Sr2PbTiO6 (Fm-3m) by SevenNet-l3i5 (machine-learned potential) → longitudinal wave velocity of the polycrystalline aggregate 6.027 km/s, transverse acoustic velocity vT in polycrystalline form 3.188 km/s, Debye characteristic temperature from elastic data 440.8 K
B2 AgLa by PET-OMat-S (machine-learned potential) → longitudinal wave velocity of the polycrystalline aggregate 3.178 km/s, transverse acoustic velocity vT in polycrystalline form 1.619 km/s, Debye characteristic temperature from elastic data 177.5 K; vs measured: Debye temperature 125 K (cubic, calorimetric)
BaLaZr2O6 (Fm-3m) by LDA → longitudinal wave velocity of the polycrystalline aggregate 6.282 km/s, transverse acoustic velocity vT in polycrystalline form 2.977 km/s, Debye characteristic temperature from elastic data 413.7 K
IrIn6Si2O8 (Fm-3m) by SevenNet-0 (machine-learned potential) → longitudinal wave velocity of the polycrystalline aggregate 4.185 km/s, transverse acoustic velocity vT in polycrystalline form 1.817 km/s, Debye characteristic temperature from elastic data 244.2 K
double perovskite Cs2AgSbBr6 (Fm-3m) by PET-OMat-S (machine-learned potential) → longitudinal wave velocity of the polycrystalline aggregate 2.724 km/s, transverse acoustic velocity vT in polycrystalline form 1.304 km/s, Debye characteristic temperature from elastic data 131.3 K
Ge (germanium), external pressure of 1.5 GPa by PET-OMAD-S (machine-learned potential) → longitudinal wave velocity of the polycrystalline aggregate 4.764 km/s, transverse acoustic velocity vT in polycrystalline form 2.686 km/s, Debye characteristic temperature from elastic data 316.0 K; vs measured: Ge (Fd-3m) at ambient pressure: longitudinal speed of sound 5400 m/s, transverse speed of sound 3.26 km/s; Ge (diamond, Fd-3m) at ambient pressure: Debye temperature 360 K (mean value)
CoMoSi (F-43m, #216) by PET-OMat-S (machine-learned potential) → longitudinal wave velocity of the polycrystalline aggregate 6.102 km/s, transverse acoustic velocity vT in polycrystalline form 3.050 km/s, Debye characteristic temperature from elastic data 420.5 K
AsIn3PSb (P3m1, #156) by PBEsol (remark: doubtful: the k-mesh, or the interpolation on it, may be too coarse) → longitudinal wave velocity of the polycrystalline aggregate 3.877 km/s, transverse acoustic velocity vT in polycrystalline form 1.992 km/s, Debye characteristic temperature from elastic data 215.5 K